| Compound | Symmetry | Case | Theory | Average U value from linear response theory [eV] | Mean extended Hubbard parameter V for metal–ligand pairs (linear response) [eV] | PBEsol+U+V d-orbital weight at the VBM [%] |
|---|---|---|---|---|---|---|
| Ni3Cr2O6 | C2/m | element: Cr | PBEsol+U+V | 6.31 | 0.92 | 19 |
| SrCuO2 | Cmcm | element: Cu | PBEsol+U+V | 9.63 | 1.09 | 13 |
| monoclinic Na2CoTcO4 | No. 10 | element: Tc | PBEsol+U+V | 4.42 | 0.92 | 24 |
| orthorhombic LiCoF4 | No. 30 | element: Co | PBEsol+U+V | 5.66 | 1.05 | 18 |
| monoclinic manganese(III) orthophosphate | No. 14 | element: Mn | PBEsol+U+V | 7.49 | 1.16 | 8 |
| monoclinic CoFeF6 | No. 14 | element: Co | PBEsol+U+V | 6.74 | 1.41 | 17 |
| trigonal LiV2F6 | No. 149 | element: V | PBEsol+U+V | 5.92 | 1.36 | 83 |
| FeTaO4 | I41md | element: Fe | PBEsol+U+V | 6.31 | 1.18 | 9 |
| orthorhombic RbCoO2 | No. 33 | element: Co | PBEsol+U+V | 7.17 | 1.65 | 17 |
| cubic KPdCrF6 | No. 216 | element: Pd | PBEsol+U+V | 6.00 | 1.41 | 40 |
| corundum-type chromium sesquioxide | - | element: Cr | PBEsol+U+V | 6.56 | 1.07 | 20 |
| orthorhombic Li5Ti3O8 | No. 22 | element: Ti | PBEsol+U+V | 5.68 | 1.10 | 73 |
| tetragonal RbCuF4 | No. 140 | element: Cu | PBEsol+U+V | 8.18 | 1.32 | 4 |
| orthorhombic triiron tetraoxide | No. 74 | element: Fe | PBEsol+U+V | 6.55 | 1.03 | 26 |
| orthorhombic Rb3CrO(CO3)2 | No. 65 | element: Cr | PBEsol+U+V | 6.58 | 1.13 | 13 |
| tetragonal SrMnCl4 | No. 88 | element: Mn | PBEsol+U+V | 4.94 | 0.18 | 8 |
| rhombohedral nickel(III) fluoride | No. 148 | element: Ni | PBEsol+U+V | 9.48 | 1.45 | 7 |
| rhombohedral AgMnCl3 | No. 161 | element: Mn | PBEsol+U+V | 5.74 | 0.32 | 51 |
| colquiriite-type LiCaCrF6 | - | element: Cr | PBEsol+U+V | 5.76 | 2.07 | 54 |
| MgMnCl4 | Fdd2 | element: Mn | PBEsol+U+V | 5.36 | 0.14 | 12 |
| Li3CoO4 | Cmmm | element: Co | PBEsol+U+V | 8.67 | 1.42 | 1 |
| Mn7O8 | Fm-3m | element: Mn | PBEsol+U+V | 6.20 | 0.68 | 30 |